First-principles data

near-interfacial V_O defect with one N atom added, a-SiO2 on a-InGaZnO4, model #2 (2.3 Å into the a-InGaZnO4 from interface 1) was studied in TASK (remark: one site in one model; shallow levels aren't counted; the defect moves or rebonds away from this site; includes a wider rearrangement of the stack; a more oxidized form may be more stable), where its stable charge state q at EF = EV (amorphous InGaZnO4) equals 5 e.
Within HISS, Fe_Ga near the a-Al2O3/a-InGaZnO4 interface (distance to interface 2 = 0.4 Å, in a-InGaZnO4, O coordination number 5) (remark: one site in one model; shallow levels aren't counted) is found to have a stable charge state q at EF = EV (amorphous InGaZnO4) of 1 e and a defect charge state with the Fermi level at the conduction band edge of amorphous InGaZnO4 of -1 e.